Simulation summary

With LAK, we obtain for an ordered Mg0.5Hg0.5Se(110) slab [I-42d] (film thickness 10.6 Å) an electron affinity (EA) of 4.14 eV. With MS1, we obtain for an Ag3AuS2(010) slab [Ibam] (film thickness 12.7 Å) an electron affinity (EA) of 3.37 eV. With PBEsol, we obtain for a Na2CuF4(010) slab [P21/c] (film thickness 9.2 Å) an electron affinity (EA) of 4.36 eV. Calculations on a MgZn2Se3(100) slab [I-4m2] (film thickness 8.1 Å) with PBEsol+D3 yield an electron affinity (EA) of 3.71 eV.